{"formula": "GeSe₂ glass", "case": "one CH4 molecule, lowest-energy interstitial site of one cell, centre 3.61 Å from the nearest pristine host atom, shortest contact with the host H···Se 3.09 Å", "xc": "PBE0-D3(BJ) on r2SCAN+rVV10 geometries", "remark": "not checked against measurements; a learned potential made the glass", "ΔE_sol (free gas → dissolved state, negative if exothermic) [eV]": -0.34}
{"formula": "gaseous PMe2(SMe)", "case": "name: (methanethiolato)dimethylphosphine", "xc": "binary-encounter-Bethe (BEB) theory on G0W0 levels//ωB97X-D3(BJ)", "remark": "not checked against measurements", "electron energy at the peak of the ionisation cross section [eV]": 64}
{"formula": "AlH2(N(CH3)2) adsorbed on Al-terminated D023-ZrAl3(110)", "xc": "rev-vdW-DF2", "remark": "this method missed its lab check on binding energies", "harmonic Gibbs free energy of adsorption at 10 Pa and 200 °C [eV]": -1.13, "harmonic Gibbs free energy of adsorption at 10 Pa and 300 °C [eV]": -0.85, "harmonic Gibbs free energy of adsorption at 10 Pa and 400 °C [eV]": -0.57}
{"formula": "TiSi2", "sg": "Cmcm", "case": "N trapped at a vacancy of Ti, N next to 3 Si and 1 Ti, including the vacancy's formation, N taken from N2 gas, removed Ti referred to the pure element", "xc": "PBEsol on rescaled r2SCAN geometries", "remark": "not checked against measurements", "solution energy without ZPE correction [eV]": 2.99, "solution energy E_sol with r²SCAN ZPE [eV]": 3.03}
{"formula": "monoclinic ZrO₂", "sg": "#14", "case": "Zr-site Cr, charge -1, spin 3/2, about C1 symmetry, nucleus: O with 1 Cr at 2.05 Å and 2 Zr at 2.06 to 2.14 Å, 2.05 Å from the atom with the most spin", "xc": "HSE", "p-orbital spin population in the atom's PAW sphere [electrons]": -0.009}
{"formula": "dehydrated amorphous SiO₂ with strained, exposed Si sites and 1.4 free OH/nm²", "case": "C atom (bonded to H, 2 C and Mo; one of 12 alike) of intact adsorbed Mo(C6H6)2, surface coverage 0.69 nm⁻²", "xc": "PBEsol ΔSCF on r2SCAN+rVV10 geometries", "remark": "its lab check passed, but had no case like this; one small patch, and a learned potential made the glass; the surface is metastable, as it has a lower form", "E_B(C 1s) (adsorbate-free surface E_vac = 0, calibrated to one experimental line) [eV]": 291.19}
{"formula": "Ge(111):H (1 H per top Ge)", "case": "etch step (*Ge)GeH2(OH) + HF(g) → *GeH + GeH2F(OH)(g) (HF breaking the last Ge-Ge back bond), cell area 1.25 nm²", "xc": "HSE06-D3(BJ)//r2SCAN+rVV10", "remark": "not checked against measurements", "adsorption energy of the pre-reaction complex (negative if exothermic) [eV]": -0.51, "reaction energy ΔE_r (free reactants → free products) [eV]": 0.13, "energy change on forming the adsorbed products from the separated reactants [eV]": -0.13, "E_des of the gaseous product [eV]": 0.26}
{"formula": "gaseous SbCl3(SMe2)", "case": "name: trichloro(dimethyl sulfide)antimony", "xc": "ωB97M-V without VV10//ωB97X-D3(BJ)", "electric dipole moment [D]": 5.03}
{"formula": "vacancy of Mo beside O on Se's site in free-standing monolayer 2H-MoSe2", "xc": "r2SCAN+rVV10", "remark": "a lower bound, as the guest's own compounds aren't counted; not checked against measurements", "formation energy of the neutral defect under Mo-rich conditions, with μ_O referenced to O₂ gas [eV]": 3.22, "formation energy of the neutral defect under Se-rich conditions, with μ_O referenced to O₂ gas [eV]": 2.19}
{"formula": "β-Si3N4(0001) with 6.0 Cl and 6.0 NH per nm²", "case": "etch step (*N)2(*NH)SiCl + HF(g) + HF(g) → (*N)(*NH)SiClF + *NH + HF(g) (HF breaking the Si-N back bond (to *N), with a second HF as the proton's relay), 1.50 nm² cell", "xc": "HSE06-D3(BJ)//r2SCAN+rVV10 with a ωB97M-V cluster correction", "remark": "r2SCAN+rVV10 missed its lab check on barriers; a higher saddle may lie on the way; the saddle covers only a later part of the step", "activation energy from the adsorbed state [eV]": 2.16, "transition state energy E_TS referenced to the free reactants [eV]": 1.64}
{"formula": "(0001) face of wurtzite-structure ZnO after hydroxylation, carrying 5.6 OH bridges per nm²", "case": "Cl atom (bonded to Hf) of intact adsorbed HfCl4, surface coverage 0.92 nm⁻²", "xc": "PBEsol ΔSCF on r2SCAN+rVV10 geometries", "remark": "its lab check passed, but had no case like this; the slab has an unscreened polarization field; the slab's own field lowers the top's lines by roughly 0.2 eV against the substrate's; a bond of the surface opens", "E_B(Cl 2p3/2) (adsorbate-free surface E_vac = 0, calibrated to one experimental line) [eV]": 202.56}
{"formula": "ZB GaAs", "case": "C in an interstitial position, total magnetic moment 1 μB for q = +1 and 2 μB for q = 0, metastable configuration at q = +1", "xc": "HISS", "remark": "the spin is unsure; such barriers missed their lab check, and real ones can be far lower", "electron capture barrier E_b (classical, CCD, initial charge state q = +1) [eV]": 1.71, "Marcus electron-capture barrier, q = +1 [eV]": 2.36, "classical activation energy for hole capture at charge 0, from the CC diagram [eV]": 0.02, "Marcus activation energy for hole capture by the defect in charge state 0 [eV]": 0.01}